Calculations on the wet-etch step in which aqueous OH⁻ breaks the Si-O bond of the SiO2 cluster model SiF3-OSi(OH)3 (associative pathway, 3 additional explicit waters, etchant concentration 1 mol/L) with DLPNO-CCSD(T)/CBS//B3LYP-D4 plus ωB97M-V/SMD solvation (remark: this method missed its lab check) yield a Gibbs energy change ΔG for forming the prereaction complex from the separated reactants at 25 °C of -21.0 kJ/mol, a relative Gibbs energy of intermediate 1 (adduct, 25 °C, separated reactants = 0) of -83.4 kJ/mol, a G_rel(TS2) at 25 °C (Si–O bond making, isolated reactants = 0) of -41.5 kJ/mol, a ΔG(IM2) relative to isolated reactants (adduct, T = 25 °C) of -47.2 kJ/mol, a ΔG‡(TS3) relative to separated reactants (Si–O scission + 3 H transfers, 25 °C) of 1.2 kJ/mol and a free energy of the product complex with respect to the isolated reactants at 25 °C of -72.9 kJ/mol. With ωB97M-V/SMD//B3LYP-D4, we obtain for Si nitride Si-N bond cleavage by F⁻ (Si(NH2)3-NHSiH3 cluster, water as solvent) (associative pathway, 3 additional explicit waters, etchant concentration 1 mol/L) (remark: this method missed its lab check) a Gibbs energy change ΔG for forming the prereaction complex from the separated reactants at 25 °C of 25.4 kJ/mol, a relative Gibbs energy of TS1 (Si-F formation, 25 °C, separated reactants taken as zero) of 67.9 kJ/mol, a relative Gibbs energy of intermediate 1 (adduct, 25 °C, separated reactants = 0) of 49.9 kJ/mol, a Gibbs free energy of the second transition state (H transfer) relative to the separated reactants at 25 °C of 77.6 kJ/mol, a ΔG(IM2) relative to isolated reactants (adduct, T = 25 °C) of 72.3 kJ/mol and a free energy of the third transition state (Si-N bond breaking) with respect to the isolated reactants at 25 °C of 85.3 kJ/mol. Calculations on the H3PO4-aided breaking of the Si-Si bond by H2O under aqueous conditions in silicon modeled as the cluster Si(OH)3-SiH3 (associative pathway, 3 additional explicit waters, etchant concentration 1 mol/L) with ωB97M-V/C-PCM//B3LYP-D4 (remark: this method missed its lab check) yield a Gibbs energy change ΔG for forming the prereaction complex from the separated reactants at 25 °C of 31.9 kJ/mol, a Gibbs energy of the addition intermediate at 25 °C measured from the isolated reactants of 86.3 kJ/mol, a Gibbs energy at 25 °C of the second activated complex (Si–Si bond scission and 3 hydrogen transfers) taking the separated reactants as zero of 104.3 kJ/mol and a free energy of the product complex with respect to the isolated reactants at 25 °C of -84.7 kJ/mol. With ωB97M-V/SMD//B3LYP-D4, we obtain for H3PO4-induced cleavage of the Si–H bond in a Si(OSiH3)3-H cluster representing native silicon oxide in water (associative pathway, 3 additional explicit waters, etchant concentration 1 mol/L) (remark: this method missed its lab check) a Gibbs energy change ΔG for forming the prereaction complex from the separated reactants at 25 °C of 36.9 kJ/mol, a Gibbs energy of the addition intermediate at 25 °C measured from the isolated reactants of 68.2 kJ/mol, a ΔG‡ of TS2 (Si–H scission with H transfer, 25 °C) measured from the separated reactants of 113.4 kJ/mol and a free energy of the product complex with respect to the isolated reactants at 25 °C of -66.2 kJ/mol.